DFT results

Cd4SbB3O10 (space group Cm) (-3% biaxial strain in the (010) plane, other dimensions held) was studied in HSE06@PBE, where its calculated min. direct gap equals 3.962 eV. Co3Ti3GeSi2 (space group P-62m) (at 12 GPa) was studied in PBE, where its density of electronic states g(E) within roughly 0.2 eV on either side of the Fermi level equals 0.714 states/eV per atom.